DFT results

crystal  symmetry  system  functional  remark  result
Ga2BN3  Imm2  (100)-oriented surface, 4.4 Å thick film  vdW-DF2  -  ionization energy 5.62 eV
In3Ga4AlSb8  Cm  neutral Al-on-Ga antisite (site 3 of 4), 48-atom cell, from the pure elements  HSE06  doubtful: it includes the strain energy of another functional's geometry  defect formation enthalpy ΔHf -0.09 eV
lanthanum palladium titanium germanide La2Pd3TiGe4  C222  Pt-on-Pd substitution (5-fold site), 1-in-9 replacement  PBEsol  -  energy of substitution -0.32 eV
K2ZrTaO6  Fm-3m  Nb substituting for Zr, 1 in 4  r2SCAN+SOC  -  energy of substitution -0.44 eV
lutetium palladium silicide LuPd2Si  Pnma  Bi-on-Si substitution, 1-in-8 replacement  r2SCAN  -  lattice parameter a 7.225 angstrom; b-axis length 7.006 angstrom; c 5.512 angstrom; average distance from the impurity site to the 6 nearest atoms 2.719 angstrom; relative change in volume per atom 3.325 %
lanthanum gold oxide LaAuO  P4/nmm  (101)-oriented surface, 7.0 Å thick film  MS-PBEl  -  ionization energy 3.83 eV
Ba-Au-Bi compound BaAu2Bi4  P42/mnm  -  rMGGAC  -  DOS within ~0.4 eV of EF 0.425 states/eV per atom
Li-Zn-Ag-Cu compound Li10ZnAgCu2  C2  -  HSE12  -  calculated Eg 0.00 eV
Ir-Ni compound IrNi  R-3m  Pt-on-Ni substitution, 1-in-16 replacement  r2SCAN+rVV10  -  energy of substitution 0.07 eV
Ga7N4P3  Cm  C substituting for N (site 2 of 4), 1 in 12  HSE06  doubtful: the cell isn't fully relaxed  calculated ε(lowest unoccupied) − ε(highest occupied) 0.000 eV
Ru-Cu-Zn compound RuCuZn2  -  (110)-oriented slab, approx. thickness 8 Å, Ni instead of the outermost Cu  AM05  -  work function φ 4.32 eV
Nb-Rh-Pt compound NbRhPt3  Cmcm  -  PET-OMat-S (machine-learned potential)  -  Hill shear modulus 99.01 GPa; Hill-averaged Young's modulus 261.5 GPa; Poisson's ratio (Voigt–Reuss–Hill average) 0.320; vL (polycrystal) 4.748 km s⁻¹; transverse sound velocity vt of the polycrystalline aggregate 2.441 km s⁻¹; Debye temperature (elastic) 325.6 K
Ti-Co-Al compound Ti2Co2Al  P4/mbm  -  EAM (force field)  doubtful: it relaxed to a cell whose proportions differ from the given one's by over 8%  elastic stiffness constant C44 53.67 GPa; Poisson's ratio (Voigt–Reuss–Hill average) 0.389; vL (polycrystal) 5.101 km s⁻¹; transverse sound velocity vt of the polycrystalline aggregate 2.176 km s⁻¹; Debye temperature (elastic) 293.9 K
SnGe3Si  Cm  neutral Si vacancy (site 2 of 2), 30-atom cell  r2SCAN  -  mean radial displacement of the defect's first coordination shell (positive outward) -0.204 angstrom; maximum displacement of a host atom from its unrelaxed position 0.448 angstrom
Ta-Mo compound Ta5Mo3  I4mm  Zr-on-Ta substitution (site 1 of 4), 1-in-20 replacement  r2SCAN  -  DOS within ~0.4 eV of EF 0.897 states/eV per atom
Co4W2SiGe3  Amm2  -  r2SCAN+rVV10  -  DOS within ~0.4 eV of EF 0.682 states/eV per atom